First-principles data

According to DFT-LDA, substitutional Na (NaMo) in body-centered cubic molybdenum (1 out of 32) (remark: doubtful) has an electronic density of states near the Fermi level (within about 0.4 eV) of 0.586 states/eV per atom.

According to DFT (PBEsol), a (100) film of Cd2HgTe3 (about 14 Å thick ({11-20} on the underlying hexagonal axes)) has an E_vac − E_CBM of 4.16 eV.

According to DFT-LDA, the (11-20) surface of CaZnSi [P63/mmc] (8.4 Å film) has a surface energy per unit area of 1.50 J/m^2.

At the HSE06 hybrid DFT level, P substituting for N (3-fold site) in Th3N4 [R-3m] (6.25% P) shows a unit-cell edge length a of 3.893 angstrom, a c lattice constant of 27.93 angstrom, an avg. dopant–NN distance (3 neighbors) of 2.820 angstrom and a relative change in volume per atom of 3.918 %.

At the DFT (PBEsol) level, NbMo2TiSe8 [Pmm2] shows an electronic density of states near the Fermi level (within about 0.4 eV) of 0.601 states/eV per atom.

At the HSE06 hybrid DFT level, Nb8CuNi3Al12 [R-3m] (remark: doubtful: it includes the strain energy of another functional's geometry) shows a mixing enthalpy with respect to R-3m Nb2CuAl3 and R-3m Nb2NiAl3 of -0.032 meV/atom.

At the DFT-LDA level, a 2D slab of Rh2BaF12 [P-1] (1 ML) shows a net magnetic moment μ of 0.27 μB per atom.

According to r²SCAN+SOC, the Hf2CBi(11-20) surface [P63/mmc] (8.5 Å thick) (remark: doubtful: it includes the strain energy of another functional's geometry) has a surface energy per unit area of 1.57 J/m^2.

According to r2SCAN meta-GGA, a neutral He interstitial in CaLaGaSi [Amm2] (28-atom cell, from the pure elements) has a formation energy of 0.97 eV.

At the DFT (PBEsol) level, the SnPbSe2(001) surface [P4/nmm] (12.1 Å thick) shows an E_vac − E_CBM of 3.48 eV.

According to BEEF-vdW, Ti-site Mg (MgTi) (12-fold site) in Ga2CuTi6 [P-62m] (1 out of 18) (remark: doubtful: it includes the strain energy of another functional's geometry) has an energy of substitution of 0.27 eV.

At the HSE06 hybrid DFT level, the Ag2V3(110) surface [I4/mmm] (6.4 Å thick) (remark: doubtful: it includes the strain energy of another functional's geometry) shows a surface energy per unit area of 1.74 J/m^2.